First-principles data

Crystal; Space group; Case; Theory; Result
Al2GaN3; Immm; (010)-plane biaxial strain: +1.5%, cell clamped out of plane; r2SCAN; "mean NN distance 2.044 angstrom; shortest bond length from Ga to its first coordination sphere 2.051 angstrom; longest Ga bond length in the first coordination shell 2.120 angstrom"
Zr3CN2; P-3m1; in the unit cell of Ti3CN2; r2SCAN; "mean NN distance 2.125 angstrom; average Zr-site bond length (6 nearest neighbors) 2.132 angstrom"
Sr2CuAl; R3m; on the lattice of Sr2PtAl; r2SCAN; "mean NN distance 2.906 angstrom; average Cu-site bond length (3 nearest neighbors) 2.503 angstrom"
AlGaSc2N4; P4/mmm; (001)-plane biaxial strain: +2.4%, cell clamped out of plane; HSE06; "mean NN distance 2.148 angstrom; shortest bond length from N to its first coordination sphere 2.104 angstrom; longest N bond length in the first coordination shell 2.250 angstrom"
ilmenite-type ZnGeO3; R-3; +3% biaxial strain parallel to (11-20); r2SCAN; "mean NN distance 1.896 angstrom; shortest bond length from O to its first coordination sphere 1.854 angstrom; longest O bond length in the first coordination shell 2.051 angstrom"
ZnCdSSe; P6_3mc; in the unit cell of MgZnSSe; r2SCAN; "mean NN distance 2.375 angstrom; average Cd-site bond length (4 nearest neighbors) 2.509 angstrom"
Al3CdN; Pm-3m; in the unit cell of CdSc3N; PBEsol; "mean NN distance 2.391 angstrom; average Al-site bond length (2 nearest neighbors) 2.208 angstrom"
Bi2ScSbS6; P1; +2.4% strain along [001], no Poisson relaxation; r2SCAN; "mean NN distance 2.554 angstrom; shortest bond length from S to its first coordination sphere 2.451 angstrom; longest S bond length in the first coordination shell 3.378 angstrom"
B2AsSb; P-4m2; strained +1.5% in shear between [100] and [001]; r2SCAN; "mean NN distance 2.141 angstrom; shortest bond length from As to its first coordination sphere 2.108 angstrom; longest As bond length in the first coordination shell 2.130 angstrom"
Sc2CaTe3; P-3m1; in the unit cell of CaY2Te3; r2SCAN; "mean NN distance 3.076 angstrom; average Sc-site bond length (6 nearest neighbors) 3.056 angstrom"
In4NAs2Bi; R3m; on the lattice of In4NAs2Sb; r2SCAN; "mean NN distance 2.479 angstrom; average Bi-site bond length (4 nearest neighbors) 2.827 angstrom"
CH4; I-43m; at 1.5 GPa; HSE06+D3; "mean NN distance 1.087 angstrom; shortest bond length from C to its first coordination sphere 1.087 angstrom; longest C bond length in the first coordination shell 1.087 angstrom"
ordered In0.2Al0.8Sb; I-4m2; (001)-plane biaxial strain: -2.4%, cell clamped out of plane; r2SCAN; "mean NN distance 2.650 angstrom; shortest bond length from Sb to its first coordination sphere 2.631 angstrom; longest Sb bond length in the first coordination shell 2.762 angstrom"
Mg4GeSiO8; P3m1; in the unit cell of Mg4SnSiO8; r2SCAN; "mean NN distance 1.825 angstrom; average Ge-site bond length (4 nearest neighbors) 1.778 angstrom"
SrSnF6; P312; +5.4% shear strain between [11-20] and [1-100]; r2SCAN; "mean NN distance 2.027 angstrom; shortest bond length from Sn to its first coordination sphere 1.971 angstrom; longest Sn bond length in the first coordination shell 1.975 angstrom"
La2Cu2GeSi; P4mm; on the lattice of La2Ru2GeSi; r2SCAN; "mean NN distance 2.706 angstrom; average Cu-site bond length (4 nearest neighbors) 2.564 angstrom"
ordered BaS0.25Se0.75; Cmmm; (100)-plane biaxial strain: +2.4%, cell clamped out of plane; r2SCAN; "mean NN distance 3.328 angstrom; shortest bond length from Ba to its first coordination sphere 3.302 angstrom; longest Ba bond length in the first coordination shell 3.411 angstrom"
rhombohedral MoS2; -; +3% strain along [11-20], no Poisson relaxation; rev-vdW-DF2; "mean NN distance 2.408 angstrom; shortest bond length from Mo to its first coordination sphere 2.407 angstrom; longest Mo bond length in the first coordination shell 2.429 angstrom"
Pt3BaP; P4mm; in the unit cell of SrPt3P; PBEsol; "mean NN distance 2.455 angstrom; average Ba-site bond length (16 nearest neighbors) 3.250 angstrom"
Mo5W2Zr; I4/mmm; in the unit cell of TaW2Mo5; r2SCAN; "mean NN distance 2.732 angstrom; average Zr-site bond length (8 nearest neighbors) 2.768 angstrom"
CsSbBr6; R-3; in the unit cell of CsSbCl6; r2SCAN; "mean NN distance 2.701 angstrom; average distance from the Br site to its first coordination shell 2.566 angstrom"
Ga3In2As4Sb; Cm; in the unit cell of In2Al3As4Sb; r2SCAN; "mean NN distance 2.512 angstrom; average Ga-site bond length (4 nearest neighbors) 2.509 angstrom"
ordered GeS1.5Te0.5; Pmn2_1; in the unit cell of Sn2S3Te; rVV10; "mean NN distance 2.480 angstrom; average Ge-site bond length (6 nearest neighbors) 2.689 angstrom"
Mo8Pd; I4/mmm; on the lattice of Nb8Pd; r2SCAN; "mean NN distance 2.766 angstrom; average distance from the Mo site to its first coordination shell 2.948 angstrom"
AgCuHf; I4mm; in the unit cell of HfAuAg; r2SCAN; "mean NN distance 2.828 angstrom; average Cu-site bond length (10 nearest neighbors) 2.893 angstrom"
Bi4P2S3; P-3m1; in the unit cell of Bi4As2S3; HSE06+D3; "mean NN distance 2.783 angstrom; average P-site bond length (6 nearest neighbors) 2.920 angstrom"
RhIn2; P4/mmm; on the lattice of CoIn2; r2SCAN; "mean NN distance 2.657 angstrom; average Rh-site bond length (10 nearest neighbors) 2.706 angstrom"
ZrSeH2; R3m; in the unit cell of ZrSH2; HSE06; "mean NN distance 2.140 angstrom; average Se-site bond length (14 nearest neighbors) 2.775 angstrom"
AlLu3C2F4; Cm; -; r2SCAN; "mean NN distance 2.187 angstrom; cell parameter along the b axis 3.420 angstrom; cell length c 5.999 angstrom; β angle of the conventional unit cell 113.6 °"
AlZn2Mo; P4/mmm; strained +3% in shear between [100] and [001]; r2SCAN; "mean NN distance 2.661 angstrom; shortest bond length from Zn to its first coordination sphere 2.661 angstrom; longest Zn bond length in the first coordination shell 2.792 angstrom"
SnSi4Ge2C; Cm; (001)-plane biaxial strain: -4.5%, cell clamped out of plane; r2SCAN; "mean NN distance 2.130 angstrom; shortest bond length from Sn to its first coordination sphere 2.501 angstrom; longest Sn bond length in the first coordination shell 2.573 angstrom"
InKO2; P6_3/mmc; in the unit cell of KRhO2; r2SCAN; "mean NN distance 2.252 angstrom; average In-site bond length (6 nearest neighbors) 2.159 angstrom"